First-principles data

We ran HSE06 on a technetium dopant on a germanium site (Tc_Ge) in tetragonal GeO2 (N↑ − N↓ equivalent to 2 μB at q = +1 and 3 μB at q = 0) and found that its (+1/0) CTL above the VBM is 1.29 eV and its (+1/0) CTL below the CBM is 2.48 eV.
We ran r2SCAN+rVV10 on r2SCAN geometries on an interstitial Pt atom in amorphous hydrogenated silicon carbonitride, a-SiCN:H, containing 39 at.% H (mean over the most stable site of each cell) (remark: not checked against measurements; the glass is a bond-switching model; charge or spin leaves the guest in some cells; inside a band) and found that its (+3/+2) CTL above the VBM is -1.18 eV.
We ran r2SCAN on the silicon–nitrogen complex (Si_Zr–N_O) in monoclinic ZrO2 (ground-state configuration in each charge state) (remark: not checked against measurements) and found that its (+3/+2) CTL above the VBM is 1.32 eV, its ∂(ε(+3/+2) − E_VBM)/∂P is 32 meV/GPa and its pressure coefficient of the (+3/+2) transition level relative to the conduction band, as depth below the CBM is -31 meV/GPa.
We ran DD-r2SCAN on C on O's site next to Sc on Hf's site in monoclinic HfO2 (P21/c) (in its lowest form at each charge) (remark: its two charges lie on unlike sites or axes; not checked against measurements) and found that its (+3/+2) CTL above the VBM is 3.02 eV, its ∂(ε(+3/+2) − E_VBM)/∂P is -39 meV/GPa and its pressure coefficient of the (+3/+2) transition level relative to the conduction band, as depth below the CBM is 47 meV/GPa.
We ran r2SCAN on an interstitial Mn atom in amorphous hydrogenated silicon carbonitride, a-SiCN:H, containing 39 at.% H (mean over the most stable site of each cell) (remark: not checked against measurements; the glass is a bond-switching model) and found that its (+2/0) CTL above the VBM is 1.07 eV.
When the silicon–magnesium complex (Si_Ga–Mg_Ga) in beta-Ga2O3 (ground-state configuration in each charge state) is calculated with DD-r2SCAN (remark: not checked against measurements), the (+1/0) CTL above the VBM is 1.25 eV, the ∂(ε(+1/0) − E_VBM)/∂P is -8 meV/GPa and the pressure coefficient of the (+1/0) transition level relative to the conduction band, as depth below the CBM is 53 meV/GPa.
When a tantalum dopant on a magnesium site (Ta_Mg) in MgZn3Se4 (P-43m) (chemically ordered alloy) is calculated with HSE06 (remark: spin-orbit coupling matters here, and is left out; less sure for a partly filled d or f shell; the host's gap may be too narrow), the (+3/+2) CTL above the VBM is 0.58 eV, the (+3/+2) CTL below the CBM is 2.06 eV, the (+2/+1) CTL above the VBM is 1.08 eV and the (+2/+1) CTL below the CBM is 1.56 eV.
We ran G0W0 from r2SCAN + r2SCAN+rVV10 relaxation energies on an antimony dopant on a selenium site (Sb_Se) in MgZnSe2 (P-4m2) (chemically ordered alloy) (remark: the host's gap may be too narrow; not converged with the cell's size; not checked against measurements) and found that its (+1/0) CTL above the VBM is 0.99 eV and its (0/-1) CTL above the VBM is 1.93 eV.
When the aluminum–aluminum complex (Al_Si–Al_Si) in α-quartz SiO2 (ground-state configuration in each charge state) is calculated with HSE06 (remark: not checked against measurements), the (0/-1) CTL above the VBM is 1.15 eV, the ∂(ε(0/-1) − E_VBM)/∂P is -39 meV/GPa and the pressure coefficient of the (0/-1) transition level relative to the conduction band, as depth below the CBM is 144 meV/GPa.
When a technetium dopant on a silicon site (Tc_Si) in beta-Si3N4 (net spin moment: 2 μB for charge -3, 3 μB for charge -4, metastable defect configuration for charge -3) is calculated with HISS (remark: one charge is never the lowest (negative U); an unsure charge correction; this method missed its lab check), the (-3/-4) CTL above the VBM is 3.97 eV and the (-3/-4) CTL below the CBM is 2.66 eV.
When hydrogen at an interstitial site (H_i) in zinc blende ZnSe (N↑ − N↓ equivalent to 0 μB at q = +1 and 1 μB at q = 0) is calculated with HISS (remark: one charge is never the lowest (negative U); this method missed its lab check), the (+1/0) CTL above the VBM is 2.51 eV and the (+1/0) CTL below the CBM is 0.35 eV.
We ran HSE06 on I on Sb's site in Al2SbAs (P-4m2) (an ordered alloy) (remark: spin-orbit coupling matters here, and is left out) and found that its (+2/0) CTL above the VBM is 1.14 eV and its (+2/0) CTL below the CBM is 0.20 eV.
When a nickel dopant on a cerium site (Ni_Ce) in ceria (CeO2) is calculated with DD-RSH-CAM (remark: less sure for a partly filled d or f shell; r2SCAN misplaces the host's 4f levels; this method missed its lab check), the (+1/0) CTL above the VBM is 2.02 eV, the (+1/0) CTL below the CBM is 3.11 eV, the (0/-2) CTL above the VBM is 2.18 eV and the (0/-2) CTL below the CBM is 2.95 eV.
When sodium at an interstitial site (Na_i) in rhombohedral Bi2Se3 is calculated with DD-RSH-CAM + a hydrogenic model with r2SCAN's band mass (remark: a lower state may be missing; spin-orbit coupling matters here, and is left out; this method missed its lab check), the (+1/0) CTL above the VBM is 0.75 eV and the (+1/0) CTL below the CBM is 0.00 eV.
We ran HSE06 on a gold dopant on a tantalum site (Au_Ta) in LiNbO3-type LiTaO3 (remark: spin-orbit coupling matters here, and is left out; less sure for a partly filled d or f shell; a charge may not be stable; the host's gap is unsure) and found that its (-2/-3) CTL above the VBM is 3.50 eV, its (-2/-3) CTL below the CBM is 1.92 eV, its (-3/-4) CTL above the VBM is 3.55 eV and its (-3/-4) CTL below the CBM is 1.88 eV.
We ran r2SCAN on the vacancy–tin complex (V_In–Sn_Ga) in InGaZnO4 (P2/m) (cation-ordered structure, In site coordinated by 6 O, average distance 2.19 Å, total magnetic moment 2 μB for q = 0 and 1 μB for q = -1) (remark: one charge is never the lowest (negative U); the same atoms are lower as another defect; this method missed its lab check) and found that its (0/-1) CTL above the VBM is 0.21 eV and its (0/-1) CTL below the CBM is 1.58 eV.
We ran HSE06 + a hydrogenic model with r2SCAN's band mass on Y on Pb's site in galena (PbS) (Fm-3m) (remark: spin-orbit coupling matters here, and is left out; this method missed its lab check) and found that its (+1/0) CTL above the VBM is 0.80 eV and its (+1/0) CTL below the CBM is 0.00 eV.
We ran PBEsol on r2SCAN geometries on interstitial Mo in amorphous ZrO2 (mean over the most stable site of each cell) (remark: not checked against measurements; a learned potential made the glass; an electronic state is unsure; this method may prefer other sites; charge or spin leaves the guest in some cells) and found that its (+2/0) CTL above the VBM is 2.64 eV.
We ran rev-vdW-DF2 on Cs adatom on free-standing monolayer 2H-MoS2 (remark: a shallow level, mostly set by the cell's size; depends on the cell's size; such values missed their lab check) and found that its (+1/0) CTL above the VBM is 1.38 eV, its (+1/0) CTL below the CBM is 0.35 eV and its (+1/0) charge transition level relative to the vacuum level is -4.78 eV.
When a vanadium dopant on an aluminum site in InAl3As4 (P-43m) (chemically ordered alloy) is calculated with DD-RSH-CAM (remark: less sure for a partly filled d or f shell; this method missed its lab check), the (0/-1) CTL above the VBM is 1.29 eV and the (0/-1) CTL below the CBM is 0.97 eV.
We ran DD-r2SCAN on Mn on Al's site in zinc-blende AlAs (F-43m) (in its lowest form at each charge) (remark: not checked against measurements) and found that its (0/-1) CTL above the VBM is 0.48 eV, its ∂(ε(0/-1) − E_VBM)/∂P is 11 meV/GPa and its pressure coefficient of the (0/-1) transition level relative to the conduction band, as depth below the CBM is -30 meV/GPa.
When the tin–beryllium complex (Sn_C–Be_C) in C (Fd-3m) (ground-state configuration in each charge state) is calculated with DD-r2SCAN, the (+1/0) CTL above the VBM is 0.58 eV, the ∂(ε(+1/0) − E_VBM)/∂P is 3 meV/GPa and the pressure coefficient of the (+1/0) transition level relative to the conduction band, as depth below the CBM is 3 meV/GPa.
When the yttrium–phosphorus complex (Y_Hf–P_Si) in HfSiO4 (I41/amd) (ground-state configuration in each charge state) is calculated with HSEsol (remark: one charge would lose its carrier to a band; not checked against measurements), the (+1/0) CTL above the VBM is 0.00 eV, the ∂(ε(+1/0) − E_VBM)/∂P is -4 meV/GPa and the pressure coefficient of the (+1/0) transition level relative to the conduction band, as depth below the CBM is 26 meV/GPa.
When interstitial N in rutile TiO2 (P42/mnm) is calculated with DD-RSH-CAM (remark: a lower state may be missing; a charge may not be stable; this method missed its lab check), the (+3/-1) CTL above the VBM is 2.57 eV and the (+3/-1) CTL below the CBM is 1.55 eV.